CNNb2Ta2 (P3m1), biaxially strained by +1% in the (11-20) plane
functional: PET-OMat-S (machine-learned potential)
frequency of the lowest Γ-point optical mode (negative values denote imaginary frequencies): 50.11 cm^-1

CrHf5 (Cmmm)
functional: LDA
density of states within about 0.2 eV of the Fermi energy: 1.203 states/eV per atom

HgSnSe (P3m1)
functional: HISS
calculated bandgap: 0.23 eV

ordered Sn0.5Ge0.5O2 (I-4m2), biaxially strained by -1% in the (001) plane
functional: PET-OMAD-S (machine-learned potential)
average lattice thermal conductivity at 300 K: 11.29 W m⁻¹ K⁻¹
phonon thermal conductivity perpendicular to the c-axis at 300 K: 11.73 W m⁻¹ K⁻¹
lattice thermal conductivity in the c direction at 300 K: 10.41 W m⁻¹ K⁻¹
mean phonon thermal conductivity κ_ph at 300 K, excluding phonon-isotope scattering: 11.43 W m⁻¹ K⁻¹

N4Sc2ZnZr (I-4)
functional: PET-MAD-S 1.6 (machine-learned potential)
remark: without LO-TO splitting
highest Γ-point phonon frequency: 660 cm^-1

orthorhombic germanium monosulfide
functional: HSE06
calculated bandgap: 1.75 eV
measured: band gap 1.65 eV (orthorhombic, direct)

CuGaMgPd (F-43m)
functional: GAM
bulk modulus: 96 GPa

Br2ClSi (C2/m), at 0.5 gigapascals
functional: rVV10
volume per atom: 30.1 Å3/atom

SnGe2Si2 (Cm)
functional: WC
remark: doubtful: it includes the strain energy of another functional's geometry
enthalpy of formation: 0.06 eV atom⁻¹

ordered Ta0.5Nb0.5As0.5P0.5 (Pc), under biaxial strain of +1.5% in the (010) plane, other dimensions fixed
functional: SevenNet-l3i5 (machine-learned potential)
ΔE vs. the undeformed cell: 9.911 meV/atom
average in-plane stress (σ_xx + σ_yy)/2 (tensile > 0): 6.002 GPa

InS3Y (Cm)
functional: r²SCAN+D3(BJ)-ATM
volume per atom: 25.5 Å3/atom

N8Ta5W3 (C2/m)
functional: MACE-MPA-0 (machine-learned potential)
enthalpy of formation: -0.71 eV atom⁻¹

AsCdSbSr2 (Cmc21)
functional: HSE06
frequency of the lowest Γ-point optical mode (negative values denote imaginary frequencies): 51.90 cm^-1

potassium lanthanum sulfide (R-3m), -3% strain applied along the [1-100] axis
functional: PBEsol+D3
ΔE vs. the undeformed cell: 5.233 meV/atom
σ_uniaxial (tensile > 0): -1.959 GPa

rhombohedral bismuth ferrite, biaxially strained by +2% in the (10-10) plane
functional: PBEsol
calculated direct gap E_g,dir: 0.929 eV

ordered Ca2Ta0.5Nb0.5N3 (C2)
functional: PET-OMat-S (machine-learned potential)
bulk modulus: 118 GPa